{"formula": "W4Se5S3", "sg": "No. 8", "case": "substitutional Bi on the Se site (site 3 of 5), substitution level 1/10", "xc": "LDA", "remark": "doubtful: the moment doesn't fit the electron count, so bands are partly filled on this k-mesh", "total spin moment ms of the cell [Bohr magnetons]": 0.710, "largest single-site spin moment (m_max) [Bohr magnetons]": 0.096}
{"formula": "NbWO4", "sg": "No. 119", "xc": "PBE", "a [Å]": 4.002, "c [Å]": 8.562, "mass density [g/cm^3]": 8.252, "mean nearest-neighbour (NN) spacing [Å]": 2.001, "shortest interatomic distance [Å]": 2.001}
{"formula": "BaPd2SbBi", "sg": "Pmm2", "case": "(010) surface, 12.2 Å film", "xc": "PBE", "density of electronic states g(E) within roughly 0.2 eV on either side of the Fermi level [states/eV per atom]": 0.560}
{"formula": "Ge3Si3N8", "sg": "No. 9", "xc": "r²SCAN", "remark": "doubtful: it includes the strain energy of another functional's geometry", "enthalpy of formation [eV/atom]": -0.71}
{"formula": "YRu2P2(100) slab", "sg": "No. 139", "case": "6.0-Å-thick slab", "xc": "r2SCAN+SOC", "calculated energy band gap [eV]": 0.00}
{"formula": "antifluorite Mg2Ge", "case": "neutral Mg vacancy defect, supercell size: 24 atoms", "xc": "WC", "remark": "doubtful", "total spin moment ms of the cell [Bohr magnetons]": 0.193, "largest single-site spin moment (m_max) [Bohr magnetons]": 0.024}
{"formula": "rutile VO2", "case": "substitutional Sb on the vanadium site, substitution level 1/8", "xc": "LDA", "substitution energy E_sub [eV]": 3.18}
{"formula": "Si2CGe", "sg": "No. 156", "case": "substitutional As on the C site (site 2 of 2), substitution level 1/8", "xc": "GFN1-xTB (tight binding)", "density of electronic states g(E) within roughly 0.4 eV on either side of the Fermi level [states/eV per atom]": 0.109}
{"formula": "Al2PAs", "sg": "No. 156", "case": "neutral As vacancy defect, supercell size: 36 atoms", "xc": "LDA", "remark": "doubtful", "total spin moment ms of the cell [Bohr magnetons]": 0.161, "largest single-site spin moment (m_max) [Bohr magnetons]": 0.033}
{"formula": "AgBiSCl2", "sg": "No. 63", "xc": "PBE0@PBE", "calculated direct gap Eg,dir [eV]": 2.904}
{"formula": "BaSrHfTiO6", "sg": "Pmmm", "xc": "PBEsol", "harmonic average of the effective mass of holes over crystal directions [m_e]": 1.182, "Voigt–Reuss–Hill shear modulus [GPa]": 108.3, "E_VRH [GPa]": 270.0, "VRH Poisson's ratio": 0.246, "vL (polycrystal) [km s⁻¹]": 6.818, "transverse wave speed cT in a polycrystalline solid [km s⁻¹]": 3.957}
{"formula": "θ-CuGa2", "sg": "No. 123", "case": "substitutional Ni on the Cu site, substitution level 1/8", "xc": "PBE", "remark": "doubtful: it includes the strain energy of another functional's geometry", "substitution energy E_sub [eV]": -0.65}
{"formula": "Ca3Ag3AsP2", "sg": "No. 174", "xc": "PBE", "remark": "doubtful: it includes the strain energy of another functional's geometry", "energy of mixing ΔE_mix (reference states: CaAgAs and CaAgP, both in space group P-62m) [meV/atom]": 4.037}
{"formula": "HfTiO4", "sg": "No. 18", "xc": "PBE", "calculated energy band gap [eV]": 2.70, "measured": "HfTiO4 (orthorhombic, Pbcn): optical gap = 3.42 eV (nanostructure, nanocrystalline sputtered film, allowed indirect transition, optical transmission)"}
{"formula": "LiInAsCl(11-20) slab", "sg": "No. 160", "case": "8.4-Å-thick slab", "xc": "PBE+D4", "calculated energy band gap [eV]": 1.61}
{"formula": "ZrSiO4", "case": "(110) slab, with a thickness of about 9 Å", "xc": "LDA", "E_vac − E_VBM [eV]": 8.13}
{"formula": "In3Al2GaN6", "sg": "No. 157", "xc": "PBEsol", "Vickers hardness HV from an empirical formula [GPa]": 11.16, "vL (polycrystal) [km s⁻¹]": 6.638, "transverse wave speed cT in a polycrystalline solid [km s⁻¹]": 3.554, "θD from elastic constants [K]": 501.8}
{"formula": "GaAlWO6", "sg": "No. 113", "xc": "SevenNet-0 (machine-learned potential)", "volume per atom [Å^3/atom]": 10.4}
{"formula": "LaPtSb", "sg": "No. 216", "xc": "PBEsol", "a [Å]": 6.765, "mass density [g/cm^3]": 9.776, "mean nearest-neighbour (NN) spacing [Å]": 2.929, "average distance d_avg from Sb to the 4 nearest atoms [Å]": 2.929}
{"formula": "YTaGa6(100) slab", "sg": "No. 107", "case": "6.0-Å-thick slab", "xc": "PBE", "density of electronic states g(E) within roughly 0.2 eV on either side of the Fermi level [states/eV per atom]": 0.719}
{"formula": "GaAlAs2", "sg": "P1", "xc": "r²SCAN", "a [Å]": 4.013, "b [Å]": 6.946, "c [Å]": 6.946}
{"formula": "Sn2SiGe3(010) slab", "sg": "No. 8", "case": "hydrogen-terminated film, 8.5 Å thick", "xc": "HSE06", "E_vac − E_VBM [eV]": 5.00}
{"formula": "TaWS2Se2", "sg": "No. 156", "xc": "rev-vdW-DF2", "a [Å]": 3.310, "c [Å]": 12.61}
{"formula": "Hf6O", "sg": "P-31c", "case": "neutral H interstitial, 42-atom cell", "xc": "AM05", "density of electronic states g(E) within roughly 0.4 eV on either side of the Fermi level [states/eV per atom]": 0.606}